First-principles data

Within r²SCAN, Heusler Cu2ZrAl (space group Fm-3m) is found to have a crystal density of 6.82 g/cm³, an energy relative to competing phases of 7 meV atom⁻¹, a cohesive energy of the solid of 4.66 eV atom⁻¹ and a density of states at the Fermi level of 0.30 per eV per atom.
Within rev-vdW-DF2, Si23CSe48 (space group C2) is found to have a net spin moment of 0.0 μ_B/atom.
Y2Si3O3N4 (space group #4) was studied in HSE, where its calculated minimum direct energy gap equals 5.12 eV and its calculated energy gap including spin-orbit interaction equals 4.62 eV.
Sr6SnO8 (space group #225) was studied in DD-r2SCANH with spin-orbit coupling, where its smallest vertical gap relative to the band gap E_g, both from DD-r2SCANH equals 0.06 eV.
KBiGeTe3 (space group #156) was studied in r²SCAN, where its crystal density equals 5.77 g/cm³, its energy relative to competing phases equals 47 meV atom⁻¹ and its cohesive energy of the solid equals 2.77 eV atom⁻¹.
Sr4Te3 (space group R-3m) was studied in vdW-DF3-opt2, where its interlayer sliding barrier equals 3.22 meV/Å² and its interlayer sliding barrier (at the harder gap if there are two) equals 3.22 meV/Å².
Within r²SCAN, KZnSb (space group P63/mmc) is found to have a crystal density of 4.02 g/cm³, an energy relative to competing phases of -107 meV atom⁻¹ and a cohesive energy of the solid of 2.15 eV atom⁻¹.
Sc3Te2Se2 (space group #12) was studied in r2SCAN+rVV10, where its bulk modulus B equals 57 GPa.
ordered CdGeAs1.5P0.5 (space group #5) was studied in r²SCAN, where its r2SCAN electronic dielectric constant equals 13.23.
Au2Al(011) surface (space group #62) was studied in r²SCAN, where its work function φ equals 4.4 eV.
Within r²SCAN, NaCo3O6(001) surface (space group #12) (slab: large) is found to have an E_ads of OOH (r2SCAN) of 4.03 eV.
Within r²SCAN, Y3MnNi8 (space group #160) is found to have a formation energy from the elements of -0.3 eV atom⁻¹.
Sc2Fe (space group I4/mmm) (no spin) was studied in r²SCAN, where its formation energy from the elements equals 0.0 eV atom⁻¹.
Ba7ScTa16O48 (space group #8) was studied in B3LYP, where its calculated energy gap equals 1.8 eV.
Within HSEsol, Ca8Y7Bi8AlSe32 (space group #8) is found to have an atomic volume of 28 A^3/atom.
Sc2TiIr5B2 (space group P4/mbm) was studied in GGA-PBEsol, where its atomic volume equals 13 A^3/atom.
Pb2Pa2O7 (space group #9) was studied in r²SCAN, where its formation energy from the elements equals -2.9 eV atom⁻¹.
Within r²SCAN, CuMg2GaSe4 (space group #121) is found to have an atomic volume of 24 A^3/atom.
Within r²SCAN, La10Si8O3 (space group #191) is found to have a modulus of rigidity of 51 GPa and a modulus of elasticity of 127 GPa.
Ca2Pd9Ge3 (space group #15) was studied in r²SCAN, where its bulk modulus B equals 128 GPa.
Within r²SCAN, LaFeSi(001) surface (space group #129) (remark: on (001), N next to La, H to La and Si) is found to have an energy barrier for NH3 dissociation from the molecularly adsorbed state (r²SCAN) of 0.83 eV, an E_a(NH3(g) dissociative adsorption, r2SCAN) of 0.25 eV, a r2SCAN dissociative adsorption energy of NH3 (adjacent fragments) of -1.07 eV and a NH3 dissociation TS energy (r2SCAN) of 0.249 eV.
HfTi4N4 (space group #12) (slab: large) was studied in r²SCAN (remark: −2.82 eV and −4.31 eV on other faces), where its E_ads of CO (r2SCAN) equals -3.442 eV.
Within HSE, Li2CdGeO4 (space group #31) is found to have a calculated minimum direct energy gap of 4.34 eV.
CaCu5-type LaCu5 (space group #191) was studied in r²SCAN, where its bulk modulus B equals 108 GPa.